Computed values

r²SCAN predicts that Nb₃Cr₂Mn₇ (R3̄m) has a magnetic moment of 0.7 μB per atom. r²SCAN gives ScHf3Rh4 (Pmmm) a mean Bader basin volume (Sc) of 10.4 Å³, a mean Bader basin volume (Hf) of 13.2 Å³ and a mean Bader basin volume (Rh) of 21.7 Å³. r²SCAN gives Ti₃MoCo₂ (P4/mmm) a states at the Fermi level per eV per atom of its element (Ti 3d) of 0.69, a states at the Fermi level per eV per atom of its element (Mo 4d) of 0.91 and a states at the Fermi level per eV per atom of its element (Co 3d) of 0.25. r²SCAN gives U₂NpHfN₄ (P2/m) a states at Fermi level with spin-orbit coupling of 0.67 per eV per atom. r²SCAN gives ScTi₅ (C2/c) a largest spin moment within a sphere of 0.44 μB. r²SCAN predicts that SrPtSn (P21/c) has a calculated band gap of 0.0 eV. r²SCAN gives ThMn₂Ge₂ (I4/mmm) a log moment slope with log volume of 0.69 and a hydrostatic bulk modulus of 97.0 GPa. r2SCAN+U predicts that RbMgNpBr₆ (P3̄1c) has a field gradient Vzz (Rb) of -1.34 ×10²¹ V/m², a field gradient's asymmetry (Rb) of 0.21, a quadrupole coupling size (Rb) of 4.32 MHz, a highest NQR line (Rb) of 2.18 MHz, a field gradient Vzz (Mg) of -0.13 ×10²¹ V/m² and a field gradient's asymmetry (Mg) of 0.32. r²SCAN predicts that K₃RhF₆ (C2/m) has a calculated least direct gap of 2.82 eV. r²SCAN gives Mg₂Al₃Ge (R3̄m) a plasma frequency of 7.66 eV, a rms Fermi velocity of 10.3 ×10⁵ m/s, a resistivity times mean free path of 8.92 ×10⁻¹⁶ Ω m², a lowest plasma frequency of 7.34 eV, a highest plasma frequency of 8.26 eV and a resistivity times mean free path along best axis of 7.74 ×10⁻¹⁶ Ω m². r²SCAN gives Ba2Pt4ZnIn3 (P-4m2) a reflectance (450 nm) of 45 %, a reflectance (550 nm) of 53 %, a reflectance (633 nm) of 62 % and a reflectance (650 nm) of 63 %. r²SCAN predicts that HfBe₅ (P6/mmm) has a shear modulus of 124 GPa, a Young's modulus of 284 GPa, a Poisson ratio of 0.15, a density of 6.11 g/cm³, a hydrostatic bulk modulus of 134 GPa and a universal anisotropy index of 0.47. As measured, it has a density of 6.006 g/cm³ (X-ray density). r2SCAN+rVV10 gives AgSb3 (R-3m) a bulk modulus of 70 GPa. r²SCAN gives SrPaO2N (I4/mcm) an electrons per atom (filled shells, N 2p) of 4.0 and a band centre from the valence band top (filled shells, N 2p) of -1.99 eV. r2SCAN+rVV10 predicts that RbAuNpTe₃ (Cmcm) has an electron effective mass of 4.40 electron masses. r²SCAN gives Y₂Ni₄InGe₃ (P4̄m2) a resistivity times mean free path along worst axis of 17.9 ×10⁻¹⁶ Ω m². r2SCAN+rVV10 predicts that ZrF₄·3H₂O (P1̄) has a distance to the next valence band of 0.08 eV. r²SCAN gives YFe₂As₂ (I4/mmm) a band centre from the Fermi level (filled shells, As 4p) of -4.02 eV. r2SCAN+rVV10 predicts that C₅H₉Cl₅MoNO₂ (P2₁) has a field gradient Vzz (N) of 2.18 ×10²¹ V/m², a field gradient's asymmetry (N) of 0.58, a quadrupole coupling size (N) of 1.08 MHz, a highest NQR line (N) of 0.962 MHz, a field gradient Vzz (Mo) of 17.2 ×10²¹ V/m² and a field gradient's asymmetry (Mo) of 0.12. GW (G0W0 from r2SCAN) gives BaNiTeO₆ (P312) a calculated band gap of 2.8 eV. r²SCAN predicts that Sc₄PdCu₂Zn (R3̄m) has a field gradient Vzz (Pd) of -0.39 ×10²¹ V/m², a field gradient's asymmetry (Pd) of 0.00, a quadrupole coupling size (Pd) of 6.21 MHz, a highest NQR line (Pd) of 1.86 MHz, a field gradient Vzz (Cu) of 0.25 ×10²¹ V/m² and a field gradient's asymmetry (Cu) of 0.00. HSE06 predicts that NaCeTi₂O₆ (Pmn2₁) has a calculated band gap of 1.9 eV. r²SCAN gives Pd4SnAs (Pnma) a resistivity times mean free path along worst axis of 23.4 ×10⁻¹⁶ Ω m². r2SCAN+rVV10 gives Fr₂PbCl₆ (Fm3̄m) an electrons per atom (filled shells, Pb 6s) of 1.3, a band centre from the valence band top (filled shells, Pb 6s) of -7.46 eV, an electrons per atom (filled shells, Pb 6p) of 1.7, an electrons per atom (filled shells, Cl 3p) of 5.5 and a band centre from the valence band top (filled shells, Cl 3p) of -0.91 eV.